With SCAN+rVV10, we obtain for a N-on-O substitution (next to 1 Cr) in CrIn<sub>2</sub>TeO<sub>8</sub> (No. 65) (site fraction 1/16) a net spin moment of the cell of 3 μB and a largest spin moment on one atom of 2.111 μB. With M06, we obtain for a neutral Sb-site vacancy (site 3 of 3) in Ga<sub>2</sub>B<sub>4</sub>As<sub>3</sub>Sb<sub>3</sub> (No. 156) (supercell size: 36 atoms) (remark: doubtful) a net spin moment of the cell of 0.000 μB and a largest spin moment on one atom of 0.044 μB. With r2SCAN, we obtain for neutral He in an interstitial position in CrK<sub>2</sub>OF<sub>5</sub> (No. 15) (supercell size: 36 atoms) a net spin moment of the cell of 4 μB and a largest spin moment on one atom of 0.940 μB. With SCAN+rVV10, we obtain for a neutral In vacancy (site 3 of 4) in In7NP6 (Imm2) (28-atom cell) (remark: doubtful: the moment doesn't fit the electron count, so bands are partly filled on this k-mesh) a net spin moment of the cell of 1.671 μB and a largest spin moment on one atom of 0.647 μB. With PBEsol, we obtain for a B-on-Ge substitution in monoclinic In<sub>2</sub>Ge<sub>2</sub>O<sub>7</sub> (site fraction 1/6) a net spin moment of the cell of 1 μB and a largest spin moment on one atom of 0.358 μB. Calculations on Ni substituting for Mg in Mg3N2 (Ia-3) (1 in 24) with r2SCAN+rVV10 yield a net spin moment of the cell of 2 μB and a largest spin moment on one atom of 1.462 μB. Calculations on a P-on-O substitution in La<sub>2</sub>CaO<sub>4</sub> (No. 227) (site fraction 1/16) with PBEsol yield a net spin moment of the cell of 1 μB and a largest spin moment on one atom of 0.566 μB. With LDA, we obtain for a Ce-on-W substitution in 2H-WSe<sub>2</sub> (No. 194) (site fraction 1/8) (remark: doubtful: the moment doesn't fit the electron count, so bands are partly filled on this k-mesh) a net spin moment of the cell of 0.573 μB and a largest spin moment on one atom of 0.078 μB. Calculations on an Ag-on-Mo substitution (site 1 of 2) in β-MoMgO<sub>4</sub> (No. 12) (site fraction 1/4) with PBEsol+SOC yield a net spin moment of the cell of 2.995 μB, a largest spin moment on one atom of 0.694 μB and a largest orbital moment on one atom, in size of 0.011 μB. Calculations on a Te-on-Se substitution (8-fold site) in CmSe<sub>2</sub> (No. 129) (site fraction 1/16) with HSE06 yield a net spin moment of the cell of 55.96 μB and a largest spin moment on one atom of 6.837 μB. With r2SCAN, we obtain for a neutral In-on-P antisite defect (next to 1 Al and 3 In) in Al<sub>3</sub>InP<sub>3</sub>As (No. 160) (supercell size: 32 atoms) (remark: doubtful) a net spin moment of the cell of 0.222 μB and a largest spin moment on one atom of 0.025 μB. With MS0, we obtain for a neutral In-on-I antisite defect (site 1 of 3) in In<sub>4</sub>TlI<sub>5</sub> (No. 166) (supercell size: 30 atoms) a net spin moment of the cell of 2 μB and a largest spin moment on one atom of 0.244 μB. Calculations on a neutral In-site vacancy (3-fold site) in AlInO<sub>3</sub> (No. 146) (supercell size: 40 atoms) with LDA yield a net spin moment of the cell of 3 μB and a largest spin moment on one atom of 0.581 μB. With r2SCAN+D3(BJ)-ATM, we obtain for a Ta-on-Sr substitution in CaSrGe (No. 157) (site fraction 1/9) a net spin moment of the cell of 1 μB and a largest spin moment on one atom of 0.170 μB. Calculations on a La-on-Ti substitution in ramsdellite TiO<sub>2</sub> (No. 62) (site fraction 1/8) with r2SCAN yield a net spin moment of the cell of 1 μB and a largest spin moment on one atom of 0.452 μB. Calculations on a Ni-on-Al substitution in beta-TiAl<sub>2</sub>O<sub>5</sub> (site fraction 1/12) with BEEF-vdW yield a net spin moment of the cell of 0.999 μB and a largest spin moment on one atom of 0.760 μB.